{"compound": "ordered Ge1.5Si1.5N4", "space_group": "P-6", "system": "neutral Si vacancy (VSi), supercell size: 28 atoms", "method": "rSCAN", "maximum local spin moment [μ_B]": 0.732}
{"compound": "Sn2Ge3SiN8", "space_group": "C2", "system": "neutral Ge vacancy (site 1 of 2), 28-atom cell", "method": "DFT (PBE)", "remark": "doubtful", "maximum local spin moment [μ_B]": 0.509}
{"compound": "4H-cadmium iodide", "system": "Se at the I position (SeI) (site 1 of 2), substitution level 1/16", "method": "PBE+D3(BJ)", "maximum local spin moment [μ_B]": 0.264}
{"compound": "CrPS4 (chromium thiophosphate)", "space_group": "C2/m", "system": "2D form, 1L", "method": "DFT-LDA", "maximum local spin moment [μ_B]": 3.116}
{"compound": "NaLiCr2F8", "space_group": "Immm", "method": "DFT (PBEsol)", "maximum local spin moment [μ_B]": 2.315}
{"compound": "Sc2CS", "space_group": "R3m", "system": "neutral Sc vacancy (VSc) (13-fold site), supercell size: 28 atoms", "method": "DFT (PBEsol)", "remark": "doubtful", "maximum local spin moment [μ_B]": 0.691}
{"compound": "CrAlO2Cl2", "space_group": "Pmm2", "method": "PBE+D3(BJ)", "maximum local spin moment [μ_B]": 2.700}
{"compound": "CeTe3", "space_group": "Cmcm", "system": "sheet, 1 layer", "method": "r²SCAN+rVV10", "maximum local spin moment [μ_B]": 0.896}
{"compound": "InCr3O4Cl4", "space_group": "Pmm2", "method": "r²SCAN+rVV10", "maximum local spin moment [μ_B]": 2.492}
{"compound": "K3RbNi2O4", "space_group": "Amm2", "method": "PBE+U", "maximum local spin moment [μ_B]": 1.525}
{"compound": "wolframite-type nickel tungstate(0 0 1) surface", "system": "thickness t = 4.9 Å", "method": "PBEsol+U", "remark": "not the ground state", "maximum local spin moment [μ_B]": 1.724}
{"compound": "Cr2O3", "space_group": "R-3c", "system": "Mn substituting for Cr, 1 in 16", "method": "DFT (PBEsol)", "remark": "doubtful: two programs disagree under PBEsol", "maximum local spin moment [μ_B]": 2.137}